CaTe2O5 (P21/c), interstitial Te, in the growth that favours it most by r2SCAN with HSE06 band edges → defect formation energy with EF halfway between the VBM and CBM 3.01 eV
beta-Ga2O3 (C2/m), Ti on Ga's site next to interstitial H by HSE06 → binding energy of the complex for Fermi level at the host's own trapped hole's level (positive if bound) -0.37 eV, binding energy of the complex for EF at midgap (positive if bound) -0.37 eV, binding energy of the complex for EF at the CBM (positive if bound) 0.02 eV, binding energy of the complex for neutral pair from neutral constituents (positive if bound) 0.02 eV
Mo, Va_Mo-mediated Pd_Mo diffusion by r2SCAN → migration barrier for 3D diffusion 1.47 eV, highest TS energy among impurity hops 0.83 eV, diffusion activation energy 4.02 eV, formation energy of a vacancy 3.07 eV, solute–vacancy binding energy Eb (Eb > 0 for attraction) 0.51 eV
zinc blende BN, P hopping between interstitial positions, q = -1 by RPA+ on HSE06's orbitals (remark: The r2SCAN search in the smaller supercell gave a path whose top lies 0.3 eV above this path's highest saddle in that same cell; this method missed its lab check) → activation energy for 3D migration 5.75 eV